K$_2$MnI$_5$ in I4mm, tetragonal, (100) surface, 4.2 Å thin film / hybrid DFT (HSE06) / surface energy 0.09 J/m2
M'-DyTaO$_4$, (010) surface, 5.4 Å thin film / DFT (r2SCAN) (remark: not the ground state) / surface energy 0.79 J/m2
La$_3$Ag$_4$Sn$_2$Ge$_2$ in C2/m, monoclinic, (110) surface, 12.9 Å thin film / DFT (r2SCAN) / surface energy 1.06 J/m2
Cd3Zn2S3Te2 in I-4m2, (100) surface, 6.3 Å film / DFT (r2SCAN) / surface energy 0.38 J/m2
chalcopyrite ZnSnN$_2$, (110) surface, 8.4 Å thin film / PET-OMat-S+D3(BJ) (machine-learned potential) / surface energy 1.81 J/m2
L12 MnPt$_3$ in Pm-3m, cubic, (311) surface, 7.0 Å thin film / DFT-LDA (remark: doubtful: it includes the strain energy of another functional's geometry) / surface energy 2.85 J/m2
MnNi3 in P63/mmc, (0001) surface, 4.0 Å film / PBEsol+SOC (remark: doubtful: it includes the strain energy of another functional's geometry) / surface energy 2.23 J/m2
ZrNiBi in F-43m, cubic, (110) surface, 11.0 Å thin film / DFT (PBEsol) / surface energy 1.00 J/m2
SrLa$_7$ in Immm, orthorhombic, (010) surface, 11.4 Å thin film / vdW-DF2 (remark: doubtful: it includes the strain energy of another functional's geometry) / surface energy 0.89 J/m2
SrZrPt2 in P4/mmm, (110) surface, 12.0 Å film / DFT (PBEsol) / surface energy 1.00 J/m2
Hf$_4$AlC$_2$Se in P-6m2, hexagonal, (11-20) surface, 5.0 Å thin film / hybrid DFT (HSE06) (remark: doubtful: it includes the strain energy of another functional's geometry) / surface energy 2.34 J/m2
IrNiCuAl in F-43m, cubic, (110) surface, 8.2 Å thin film / PET-OMat-S (machine-learned potential) / surface energy 1.85 J/m2
corundum-type In$_2$O$_3$, (0001) surface, 7.3 Å thin film / hybrid DFT (HSE06) / surface energy 1.17 J/m2
SrMgSn in Pnma, orthorhombic, (001) surface, 8.7 Å thin film / DFT (PBEsol) / surface energy 0.75 J/m2
Ba$_3$Al$_4$ in Immm, orthorhombic, (100) surface, 11.4 Å thin film / hybrid DFT (HSE06) (remark: doubtful: it includes the strain energy of another functional's geometry) / surface energy 0.72 J/m2
Co2PtNi4 in Imm2, (010) surface, 3.5 Å film / DFT (r2SCAN) (remark: doubtful: it includes the strain energy of another functional's geometry) / surface energy 2.32 J/m2
Ta2Mo in C2/m, (100) surface, 12.0 Å film / N12 (remark: doubtful: it includes the strain energy of another functional's geometry) / surface energy 3.31 J/m2
Cu$_2$ZnO$_3$ in Pmmn, orthorhombic, (100) surface, 5.9 Å thin film / MACE-MPA-0 (machine-learned potential) / surface energy 0.81 J/m2
WRu3 in I4/mmm, (100) surface, 3.8 Å film / MACE-MPA-0 (machine-learned potential) / surface energy 2.81 J/m2
VCr in Cmmm, orthorhombic, (010) surface, 4.1 Å thin film / DFT (r2SCAN) / surface energy 3.05 J/m2
InGaNSb in Pmn21, (100) surface, 11.5 Å film / MACE-MPA-0 (machine-learned potential) / surface energy 0.24 J/m2
RbAgH$_2$Br$_4$ in I222, orthorhombic, (010) surface, 12.1 Å thin film / DFT (PBEsol) / surface energy 0.06 J/m2
Sr$_2$Au in Pnnm, orthorhombic, (001) surface, 9.0 Å thin film / hybrid DFT (HSE06) (remark: doubtful: it includes the strain energy of another functional's geometry) / surface energy 0.49 J/m2
AgCuTeO in P4/nmm, tetragonal, (100) surface, 11.3 Å thin film / DFT (PBEsol) / surface energy 0.16 J/m2
TiAu3Zn2 in P4/mmm, (110) surface, 4.3 Å film / r2SCAN+D3(BJ)-ATM / surface energy 1.27 J/m2
MgPd$_2$ in Pnma, orthorhombic, (010) surface, 8.2 Å thin film / PET-OMAD-S (machine-learned potential) / surface energy 1.43 J/m2
BaPt$_2$CuGa$_4$ in R-3m, rhombohedral, (10-10) surface, 3.7 Å thin film / rev-vdW-DF2 (remark: doubtful: it includes the strain energy of another functional's geometry) / surface energy 1.01 J/m2
YRh$_4$Ge$_2$ in P4$_2$/mnm, tetragonal, (001) surface, 9.6 Å thin film / DFT (PBEsol) / surface energy 2.17 J/m2
PtAg$_3$ in Pm-3m, cubic, (311) surface, 6.0 Å thin film / optB88-vdW (remark: doubtful: it includes the strain energy of another functional's geometry) / surface energy 1.45 J/m2
Pb$_4$SnTe$_5$ in I4/mmm, tetragonal, (100) surface, 6.8 Å thin film / PET-OMat-S (machine-learned potential) / surface energy 0.40 J/m2
Sr$_2$SnSb$_2$ in P4/mbm, tetragonal, (100) surface, 4.1 Å thin film / r2SCAN+SOC / surface energy 0.55 J/m2
Mg$_3$SnSe$_4$ in I-42m, tetragonal, (100) surface, 12.3 Å thin film / DFT (r2SCAN) / surface energy 0.76 J/m2